{"compound": "Hf3PdPt2ZnIn2", "space_group": "Amm2", "method": "DFT (r2SCAN)", "remark": "metallic, and in good metals electrons carry most of the heat", "bulk over shear modulus": 2.17, "longitudinal sound speed [km/s]": 4.31, "transverse sound speed [km/s]": 2.30, "mean sound speed [km/s]": 2.57, "Debye temperature [K]": 290, "minimum lattice thermal conductivity [W/(m K)]": 0.71}
{"compound": "AgPdO(AsO4)", "space_group": "C2/c", "method": "DFT (r2SCAN)", "bulk over shear modulus": 3.00, "longitudinal sound speed [km/s]": 5.03, "transverse sound speed [km/s]": 2.42, "mean sound speed [km/s]": 2.72, "Debye temperature [K]": 350, "minimum lattice thermal conductivity [W/(m K)]": 1.0}
{"compound": "Ag2CuP4O12", "space_group": "C2/c", "method": "DFT (r2SCAN)", "bulk over shear modulus": 2.04, "longitudinal sound speed [km/s]": 4.36, "transverse sound speed [km/s]": 2.38, "mean sound speed [km/s]": 2.65, "Debye temperature [K]": 337, "minimum lattice thermal conductivity [W/(m K)]": 0.93}
{"compound": "Ca5Ge2Bi", "space_group": "I4/mcm", "method": "DFT (r2SCAN)", "remark": "metallic, and in good metals electrons carry most of the heat", "bulk over shear modulus": 1.26, "longitudinal sound speed [km/s]": 4.57, "transverse sound speed [km/s]": 2.84, "mean sound speed [km/s]": 3.13, "Debye temperature [K]": 304, "minimum lattice thermal conductivity [W/(m K)]": 0.61}
{"compound": "Sr2MgAg3As4", "space_group": "P-4m2", "method": "DFT (r2SCAN)", "remark": "metallic, and in good metals electrons carry most of the heat", "bulk over shear modulus": 2.65, "longitudinal sound speed [km/s]": 4.00, "transverse sound speed [km/s]": 2.01, "mean sound speed [km/s]": 2.25, "Debye temperature [K]": 237, "minimum lattice thermal conductivity [W/(m K)]": 0.56}
{"compound": "Pd12AuB4", "space_group": "Im-3", "method": "DFT (r2SCAN)", "remark": "metallic, and in good metals electrons carry most of the heat", "bulk over shear modulus": 5.90, "longitudinal sound speed [km/s]": 4.34, "transverse sound speed [km/s]": 1.61, "mean sound speed [km/s]": 1.83, "Debye temperature [K]": 227, "minimum lattice thermal conductivity [W/(m K)]": 0.73}
{"compound": "Ta2Co5ZnB2", "space_group": "P4/mbm", "method": "DFT (r2SCAN)", "remark": "metallic, and in good metals electrons carry most of the heat", "bulk over shear modulus": 2.07, "longitudinal sound speed [km/s]": 5.79, "transverse sound speed [km/s]": 3.14, "mean sound speed [km/s]": 3.50, "Debye temperature [K]": 471, "minimum lattice thermal conductivity [W/(m K)]": 1.4}
{"compound": "La8Rh2C", "space_group": "C2/m", "method": "DFT (r2SCAN)", "remark": "metallic, and in good metals electrons carry most of the heat", "bulk over shear modulus": 1.75, "longitudinal sound speed [km/s]": 2.33, "transverse sound speed [km/s]": 1.33, "mean sound speed [km/s]": 1.48, "Debye temperature [K]": 140, "minimum lattice thermal conductivity [W/(m K)]": 0.28}